| compound | space group | case | theory | remark | result |
|---|---|---|---|---|---|
| LuZnFeO₄ | R3m, rhombohedral | (0001) surface plane | r²SCAN+U | may be polar | surface energy 1.39 J/m2 |
| Ag₂GaBS₄ | I-4, tetragonal | - | r²SCAN | - | shear modulus 22 GPa; Young's modulus 59 GPa |